{"formula": "LiYO2", "sg": "P4/nmm", "case": "on the lattice of LiBiO2", "xc": "MGGAC", "m_e* [m₀]": 0.61}
{"formula": "orthorhombic Al4GaAs4Sb", "sg": "Imm2", "case": "+1.5% biaxial strain parallel to (001)", "xc": "PBEsol", "m_e* [m₀]": 0.11}
{"formula": "C2H6Cl5SeTa", "sg": "Cmc21", "case": "+2% biaxial strain in the (001) plane, other dimensions held", "xc": "rVV10", "remark": "doubtful", "m_e* [m₀]": 4.74}
{"formula": "CdPb3SSe3", "sg": "Imm2", "case": "Imm2 order with 50% unlike pairs", "xc": "MS2", "m_e* [m₀]": 0.29}